First-principles data

TM run on Ni4AgAl5 [P4/mmm] (remark: doubtful: it includes the strain energy of another functional's geometry) finished: energy of formation = -0.5 eV per atom